Calculated properties

| compound | case | functional | remark | core-level In 3d binding-energy shift (relative to its element's mean in the defect-free film) [eV] |
|---|---|---|---|---|
| a-InGaZnO4 | In atom (neighbours O at 2.04, 2.14, 2.17 and 2.51 Å; H at 1.72 Å; nearest metal Zn at 3.09 Å; 1.72 Å from the defect) at an O vacancy holding one H (charge -1; as H on metal; the missing O was bonded to 2 In and 1 Zn; nearest metals In at 1.9 Å, Zn at 2.2 Å, In at 2.2 Å, Ga at 3.3 Å and Ga at 3.6 Å) | HSE06 ΔSCF on r2SCAN geometries | not checked against measurements; a learned potential made the glass; it may ionize in a larger cell; metals trap two of the electrons, and in HSE06 such forms are almost never as stable as charge +1; includes a lasting rearrangement of the glass; without the cell's charged background, about 0.2 eV higher per unit of positive charge | -0.39 |